Mg4Sc6HfZr (I4/mmm), -1% biaxial strain in the (001) plane
functional: HISS
density of electronic states g(E) within roughly 0.4 eV on either side of the Fermi level: 0.667 states/eV per atom
strain-induced change in total energy: 0.829 meV/atom
mean in-plane stress (negative in compression): -0.544 GPa

Co3Pt4Cu5 (P3m1)
functional: hybrid DFT (HSE06)
remark: doubtful: the cell isn't fully relaxed
density of electronic states g(E) within roughly 0.4 eV on either side of the Fermi level: 0.402 states/eV per atom
spin polarization near E_F: -10.14 %
maximum spin magnetic moment on a single atom: 2.284 μB

Fe3Pt2Pd (P4/mmm), spins up-up-down
functional: WC
density of electronic states g(E) within roughly 0.4 eV on either side of the Fermi level: 1.246 states/eV per atom
spin polarization near E_F: -10.45 %
maximum spin magnetic moment on a single atom: 2.858 μB
relative energy ΔE (FM start = 0): 163.9 meV per Fe atom

V3Nb3Ge2Si (P-62m), spins alternating (0001) planes
functional: OFR2
density of electronic states g(E) within roughly 0.4 eV on either side of the Fermi level: 0.967 states/eV per atom
maximum spin magnetic moment on a single atom: 0.546 μB